First-principles data

compound  space group  method  real part of the dielectric function at 633 nm  imaginary part of the relative permittivity at 633 nm
Mg-Rh-In compound MgRh<sub>3</sub>In<sub>2</sub>  Cmmm, no. 65  DFT (r2SCAN)  -1.3  20
In-Sn-Bi compound In<sub>6</sub>SnBi<sub>2</sub>  Amm2, no. 38  r2SCAN+rVV10  -24  33
Ba-Ir-Pt-Zn compound Ba<sub>2</sub>IrPtZn<sub>6</sub>  Fm-3m, no. 225  DFT (r2SCAN)  11  6.7
hafnium niobium carbide HfNb<sub>5</sub>C<sub>6</sub>  C2/m, no. 12  DFT (r2SCAN)  -1.8  9.3
Mg-Zn-Ga compound MgZn<sub>3</sub>Ga  P2<sub>1</sub>/m, no. 11  DFT (r2SCAN)  -18  37
Sn<sub>6</sub>Se<sub>5</sub>S  C2/m, no. 12  r2SCAN+rVV10  16  39
La-Fe-Bi compound La<sub>4</sub>FeBi<sub>2</sub>  I4/mmm, no. 139  r2SCAN+rVV10  7.0  14
Cu-Al compound Cu<sub>3</sub>Al  I4/mmm, no. 139  DFT (r2SCAN)  -11  2.9